Simulation summary

Compound  Space group  Functional  Remark  Formation energy [eV/atom]
SnSiO$_{4}$  P4$_{1}$22, #91  PBEsol+D3(BJ)  doubtful: it includes the strain energy of another functional's geometry  -1.78